| Crystal | Symmetry | System | Method | Remark | Result |
|---|---|---|---|---|---|
| elementary step SiOH* + * → OH* + Si* on Ru(0001) | - | - | harmonic transition-state theory on rev-vdW-DF2 | this method missed its lab check on barriers | 200 °C forward rate constant, log10(k/s⁻¹) -2.5; 300 °C forward rate constant, log10(k/s⁻¹) 0.0; 400 °C forward rate constant, log10(k/s⁻¹) 1.7; log10 of the reverse rate constant in s⁻¹ at 300 °C, per site at unit coverages 7.9 |
| SiOCH, modeled as methylated amorphous SiO2 with 2.8 Si-CH3 and 1.4 OH per nm² | - | reaction [C4H11O3Si]* + Ru(tmm)(CO)3 → [C4H11O3Si]Ru(tmm)(CO)2* + CO (Ru(tmm)(CO)3 = tricarbonyl(trimethylenemethane)ruthenium) at a full inhibitor layer of butyltrihydroxysilane (bound by Si(nBu)(OH)3 → SiC4H11O3* + H*; 2.8 per nm²), A = 1.45 nm², P = 10 Pa | transition-state theory on r2SCAN+rVV10 | not checked against measurements; an unconfirmed saddle; one patch of a glass that a learned potential made; the slab may have a lower form; with estimated vibrations | log10 of the site-normalized net reaction rate in s⁻¹ at 150 °C, with competing channels neglected -16.7; log10 of the site-normalized net reaction rate in s⁻¹ at 250 °C, with competing channels neglected -13.6; log10 of the site-normalized net reaction rate in s⁻¹ at 350 °C, with competing channels neglected -11.5 |
| P substituting for S in free-standing monolayer 2H-WS2 | - | - | rev-vdW-DF2 | a lower bound, as the guest's own compounds aren't counted; not checked against measurements | E_form (neutral), W-rich, P from black P 0.84 eV; E_form (neutral), S-rich, P from black P 2.08 eV |
| InGaZnO4 (IGZO) | P2/m | Al_Ga–F_i, ordered cation arrangement, most stable geometry at each charge q | hybrid DFT (HSE06) | not checked against measurements | lowest eigenvalue of the elastic dipole tensor in charge state -1, with the Fermi level at the VBM (positive for lattice expansion) -1.6 eV; intermediate principal component of the defect elastic dipole in charge state -1, Fermi energy at the valence-band maximum, positive for a defect that expands the host 6.6 eV; largest principal elastic dipole component, q = -1, Fermi level referenced to and set at the VBM (positive sign for lattice dilation) 11.9 eV |
| Ti2InN | P63/mmc | after r2SCAN structural relaxation | DFT (PBEsol) | - | ρ₀λ product along a (constant mean free path approximation) 19.9 ×10⁻¹⁶ Ω m²; (ρ₀λ)_c, constant mean free path 14.9 ×10⁻¹⁶ Ω m²; product of bulk resistivity and electron mean free path ρ_0λ (constant λ, conductivity averaged over directions) 17.9 ×10⁻¹⁶ Ω m² |
| polar orthorhombic (Pca21) Hf0.5Zr0.5O2 with Y on 6.25% of the cation sites, Ga on 6.25% of the cation sites and compensating vacancies on 3.12% of the O sites | - | stress-free, one quasi-random Hf14Zr14Y2Ga2O62 cell, single domain, axis 1 the long one and 3 along the polarization as counted from fluorite | DFT (PBEsol) | not checked against measurements | elastic stiffness constant C11 330 GPa; elastic stiffness constant C22 342 GPa; elastic stiffness constant C33 364 GPa; elastic stiffness constant C23 125 GPa; elastic stiffness constant C13 108 GPa; elastic stiffness constant C12 134 GPa |
| amorphous In-Ga-Zn oxide (In:Ga:Zn = 2:2:1) | - | H atom (of a hydroxyl; nearest O at 0.978 and 1.95 Å; its O has Zn at 2.02 Å (which has 4 O), In at 2.12 Å (5 O)) at interstitial H (charge +1; as a hydroxyl; nearest metals Zn at 2.4 Å, In at 2.4 Å, Zn at 2.6 Å, Ga at 2.7 Å and Zn at 2.9 Å) | HSE06 on r2SCAN geometries | such values missed their lab check, which had only other elements; a learned potential made the glass | C_Q(²H) 0.256 MHz; η_Q 0.11 |
| the gas-phase ion-pair formation e⁻ + PO2Cl → PO2⁺ + Cl⁻ + e⁻ | - | - | B2GP-PLYP-D3(BJ)//ωB97X-D3(BJ) | not checked against measurements | thermochemical onset at 0 K 10.59 eV |
| NH3-assisted Si(NH2)3-N(SiH3)2 + H2O reaction (aqueous Si–N cleavage, silicon nitride cluster model) | - | explicit solvation by 3 further H2O, 1 mol dm⁻³ etchant, by an associative mechanism | LC-ωPBE-D3(BJ)/SMD//B3LYP-D4 | this method missed its lab check | fourth transition-state free energy with respect to infinitely separated reactants (hydrogen transfer, 25 °C) 51.5 kJ/mol; free energy of the adduct INT4 relative to the isolated reactants at 25 °C 42.4 kJ/mol; Gibbs energy change from the separated reactants to the fifth transition state (Si–N bond rupture) at 25 °C 45.9 kJ/mol; ΔG of the product complex vs. separated reactants (25 °C) -33.3 kJ/mol |
| Co2Al9 | P21/c | - | RPBE//rev-vdW-DF2 | - | ΔH_f(298 K), harmonic approximation -0.308 eV/atom |
| regular Al–O bond near the interface between amorphous In3GaZn2O8 and amorphous Al2O3 on top of it | - | 2.8 Å into the amorphous Al2O3 from interface 2, total charge 0, reaction: Al-O + H2 → Al-H + H-O | DFT (r2SCAN) | one path at one site in one model; not checked against measurements | forward activation energy 0.59 eV |
| hydrogen interstitial defect in amorphous In-Ga-Zn oxide of metal composition In:Ga:Zn = 3:1:1 | - | S1 (168-atom structural model) | HISS + transition-state theory with r2SCAN prefactors | a learned potential made the glass; the activation energy is too high, to judge by measurements; the highest saddle's energy is only estimated | diffusion activation energy of the defect (charge state +1, 100–400 °C) 1.32 eV; log10 of the frequency factor D_0 for diffusion in cm²/s, charge +1, 100–400 °C -1.4 |
| adsorbate-free α-Al2O3(0001) surface | - | reaction HfCl4 → HfCl3* + Cl* (dissociative adsorption), periodic surface cell, 1.37 nm² | HSE06-D3(BJ)//r2SCAN+rVV10 | r2SCAN+rVV10 missed its lab check on barriers | transition-state energy relative to the adsorbed state 0.34 eV; apparent barrier referenced to separated reactants -4.28 eV; activation energy for the back reaction 0.07 eV |
| decomposition of the CuCl adsorbate to Cu and Cl adatoms on aluminum-terminated theta-CuAl2(001) | - | - | RPBE//rev-vdW-DF2 | this method puts whole depositions too far uphill; the surface itself rearranges | Δ_rE for separately adsorbed species 0.04 eV |
| a 6-atom Ir cluster on bare TiN(111), ending in Ti | - | lowest form found, unreacted with the surface | r2SCAN+rVV10 | this method missed its lab check; a larger cell may hold a lower, longer shape; the program warned about an electronic state; the slab's magnetism may be an artefact | island binding energy per atom with respect to well-separated adatoms (> 0 if bound) 0.14 eV; energy to remove one atom from the cluster as an isolated adatom -0.07 eV |
| 4H-silicon carbide | - | Rh_Si, substitutional site 2b, coordination number 4 with C ligands, mean bond length at the site 1.89 Å | DFT (r2SCAN) | - | shortest Rh–C bond length, q = +1 1.98 Å; Rh off-site displacement, q = +1 0.02 Å; shortest Rh–C bond length, q = 0 2.01 Å; Rh off-site displacement, q = 0 0.02 Å; shortest Rh–C bond length, q = -1 2.02 Å; Rh off-site displacement, q = -1 0.02 Å |